DFT results

Task: estimate the PBEsol on r2SCAN geometries result for interstitial Rh in amorphous ZrO2 (charge state -1, EF at midgap, averaged over the lowest-energy site of each cell) (remark: not checked against measurements; a learned potential made the glass).
Answer: solution energy (against bulk Rh) 3.05 eV and solution energy (against a free Rh atom) -3.62 eV

Q: What does PBEsol on r2SCAN geometries give for a Na atom occupying a Mo lattice site (Na_Mo) in cubic trimolybdenum silicide (Mo3Si) in Pm-3n (rich limits from the elemental reference phases or the onset of spontaneous vacancy formation, neglecting secondary compound phases) (remark: not checked against measurements)?
A: The solution energy (Mo-rich, Na from bulk Na) is 3.51 eV and the solution energy (Si-rich, Na from bulk Na) is 3.02 eV.